Calculated properties

r2SCAN+rVV10 predicts that HfZnP (R-3m) has an energy of formation of -0.66 eV per atom.

r2SCAN+U gives TiNb2O4 (R-3m) an energy of formation of -2.49 eV per atom.

r2SCAN meta-GGA gives Zn3N2 (Pmma) (no spin) an energy of formation of 0.01 eV per atom. In the lab, Zn3N2 (cubic, Ia-3) shows a formation enthalpy of -22.6 kJ/mol (298 K).

r2SCAN+U gives ZrVO3 (Pna21) an energy of formation of -3.09 eV per atom.

r2SCAN+rVV10 gives TiWO5 (P-1) an energy of formation of -2.75 eV per atom.

r2SCAN meta-GGA gives Sc2PtGe (P21/m) an energy of formation of -1.15 eV per atom.

r2SCAN meta-GGA predicts that CdZnSe2 (I-42d) has an energy of formation of -0.80 eV per atom.

r2SCAN meta-GGA predicts that MgFeGa (Cmcm) has an energy of formation of -0.12 eV per atom.